Co3Pt2Cu7 (P2/m) | DFT-HSE06 (remark: doubtful: it includes the strain energy of another functional's geometry) | alloy formation enthalpy from the Cmmm parent compounds Co₅Cu₇ and Pt₅Cu₇: -76.14 meV per atom